First-principles data

* InAl4P3As2 (space group R3m), +2.4% biaxial strain in the (0001) plane, other dimensions held: PET-OMat-S (machine-learned potential) total energy per atom referenced to zero strain 13.68 meV atom⁻¹, ⟨σ∥⟩ (tension positive) 3.773 GPa
* Ga4TeSe2S (space group R3m), -2.25% uniaxial strain along [11-20], other dimensions held: PET-MAD-S 1.6+D3(BJ) (machine-learned potential) total energy per atom referenced to zero strain 3.820 meV atom⁻¹, uniaxial tensile stress (negative in compression) -2.277 GPa
* PZT 50/50 (space group Amm2), +0.75% biaxial strain in the (001) plane: SevenNet-0 (machine-learned potential) total energy per atom referenced to zero strain 0.532 meV atom⁻¹, ⟨σ∥⟩ (tension positive) 0.804 GPa
* ordered Mg0.25Zn0.75O (space group P3m1), +0.5% biaxial strain in the (0001) plane: PBEsol+D3 total energy per atom referenced to zero strain 0.384 meV atom⁻¹, ⟨σ∥⟩ (tension positive) 0.972 GPa
* Y3Sc2InN6 (space group Cm), -2.25% biaxial strain in the (010) plane, other dimensions held: PET-OMat-S (machine-learned potential) total energy per atom referenced to zero strain 17.98 meV atom⁻¹, ⟨σ∥⟩ (tension positive) -9.979 GPa
* YSc2InN4 (space group I-4m2), -1% uniaxial strain along [110]: LDA total energy per atom referenced to zero strain 1.252 meV atom⁻¹, uniaxial tensile stress (negative in compression) -3.348 GPa
* RhCo11 (space group Pmm2), +3% biaxial strain in the (100) plane: MACE-MPA-0 (machine-learned potential) total energy per atom referenced to zero strain 22.12 meV atom⁻¹, ⟨σ∥⟩ (tension positive) 10.11 GPa
* A7 antimony, +6.75% shear strain between [0001] and [1-100]: PET-OMat-S (machine-learned potential) total energy per atom referenced to zero strain 10.20 meV atom⁻¹, tangential stress 1.478 GPa
* ScTaGa2As2 (space group F222), +1.5% biaxial strain in the (100) plane: SevenNet-l3i5 (machine-learned potential) total energy per atom referenced to zero strain 3.785 meV atom⁻¹, ⟨σ∥⟩ (tension positive) 2.238 GPa
* Ta2Nb3VN6 (space group P3m1), +3% uniaxial strain along [1-100], other dimensions held: PET-MAD-S 1.6 (machine-learned potential) total energy per atom referenced to zero strain 15.74 meV atom⁻¹, uniaxial tensile stress (negative in compression) 15.43 GPa
* TaTiC2 (space group P4/mmm), +2.4% uniaxial strain along [100], other dimensions held: PET-OMat-S (machine-learned potential) total energy per atom referenced to zero strain 9.491 meV atom⁻¹, uniaxial tensile stress (negative in compression) 11.57 GPa
* CaFeSi2O6 (space group C2/c), -2% biaxial strain in the (100) plane: PET-OMat-S (machine-learned potential) total energy per atom referenced to zero strain 4.583 meV atom⁻¹, ⟨σ∥⟩ (tension positive) -3.260 GPa
* Ba3Ti2SnO9 (space group Cmmm), -2% biaxial strain in the (001) plane: rigid-ion Morse (force field) total energy per atom referenced to zero strain 8.687 meV atom⁻¹, ⟨σ∥⟩ (tension positive) -5.458 GPa
* NiAl5 (space group C2/m), +3% biaxial strain in the (001) plane: r²SCAN (remark: doubtful) total energy per atom referenced to zero strain 14.95 meV atom⁻¹
* ordered Ge0.1Si0.9 (space group R3m), +1.6% uniaxial strain along [0001]: Tersoff (force field) total energy per atom referenced to zero strain 2.719 meV atom⁻¹, uniaxial tensile stress (negative in compression) 2.659 GPa
* CdI2-type platinum(IV) oxide, +3.6% biaxial strain in the (0001) plane, other dimensions held: LDA total energy per atom referenced to zero strain 45.43 meV atom⁻¹, ⟨σ∥⟩ (tension positive) 17.49 GPa